Computed values

Q: What does PBE give for Sr3Ru2S7 in C2/m (at 1 GPa)?
A: The D(E) averaged from about 0.4 eV below to about 0.4 eV above EF is 0.520 states/eV per atom.

Task: estimate the rVV10 result for ZrMo3Te8 in Pm (-1.2% uniaxial strain along [001]).
Answer: D(E) averaged from about 0.4 eV below to about 0.4 eV above EF 0.525 states/eV per atom, E(ε) − E(0) 0.437 meV per atom and σ_uniaxial (tensile > 0) -0.518 GPa

Task: estimate the LDA result for the La-Co-In-Ga compound La₂CoIn₅Ga₅ in I4̄m2 ((100) in-plane biaxial strain of +1%).
Answer: D(E) averaged from about 0.4 eV below to about 0.4 eV above EF 0.411 states/eV per atom

Task: estimate the optB88-vdW result for Ni3S4 in Fd-3m (+1.5% uniaxial strain along [111]).
Answer: D(E) averaged from about 0.4 eV below to about 0.4 eV above EF 0.619 states/eV per atom

Task: estimate the PBEsol result for titanium vanadium molybdenum silicide (Ti₂VMoSi₈) in C222 (+4.5% shear, axes [100] and [001]).
Answer: D(E) averaged from about 0.4 eV below to about 0.4 eV above EF 0.380 states/eV per atom

Task: estimate the LDA result for orthorhombic Mo₂C (at 7.5 GPa).
Answer: D(E) averaged from about 0.4 eV below to about 0.4 eV above EF 0.538 states/eV per atom

Q: What does r²SCAN give for the Sc-Os compound ScOs₂ in P6₃/mmc (+1.5% [11̄00] uniaxial strain)?
A: The D(E) averaged from about 0.4 eV below to about 0.4 eV above EF is 0.852 states/eV per atom.

Task: estimate the r²SCAN+rVV10 result for titanium tantalum aluminum carbide (TiTa₇Al₂C₆) in P3m1 ((0001) in-plane biaxial strain of -1.5%).
Answer: D(E) averaged from about 0.4 eV below to about 0.4 eV above EF 0.244 states/eV per atom

Task: estimate the PBE+D3(BJ) result for Sn₃TaSe₅Te₃ in Pm.
Answer: D(E) averaged from about 0.4 eV below to about 0.4 eV above EF 0.445 states/eV per atom

Q: What does r²SCAN give for titanium niobium aluminum carbide (Ti₃Nb₃Al₂C₄) in P3̄m1 ((0001) in-plane biaxial strain of +3%)?
A: The D(E) averaged from about 0.4 eV below to about 0.4 eV above EF is 0.303 states/eV per atom.

Q: What does PBE give for Se₂MoO₉ in P3̄m1 (remark: doubtful)?
A: The D(E) averaged from about 0.4 eV below to about 0.4 eV above EF is 0.430 states/eV per atom.

Task: estimate the r²SCAN+rVV10 result for tantalum molybdenum arsenide (TaMo₃As₄) in P6̄m2.
Answer: D(E) averaged from about 0.4 eV below to about 0.4 eV above EF 0.396 states/eV per atom

Task: estimate the revPBE result for Zr4As5P3 in Pm.
Answer: D(E) averaged from about 0.4 eV below to about 0.4 eV above EF 0.184 states/eV per atom

Q: What does PBEsol give for Co₂Ti₂GeSi in P6̄ (+3% [0001] uniaxial strain)?
A: The D(E) averaged from about 0.4 eV below to about 0.4 eV above EF is 0.734 states/eV per atom, the E(ε) − E(0) is 6.739 meV per atom and the σ_uniaxial (tensile > 0) is 5.952 GPa.

Q: What does optB88-vdW give for Ba2LaCu3O7 in Pmmm (-1% uniaxial strain along [001]) (remark: doubtful)?
A: The D(E) averaged from about 0.4 eV below to about 0.4 eV above EF is 0.391 states/eV per atom.

Task: estimate the PBEsol result for the Mn-Fe-Pt-Ni compound MnFePtNi₉ in P4mm.
Answer: D(E) averaged from about 0.4 eV below to about 0.4 eV above EF 1.135 states/eV per atom, spin polarization ratio near the Fermi energy -35.10 % and maximum atom-resolved spin moment 3.221 μ_B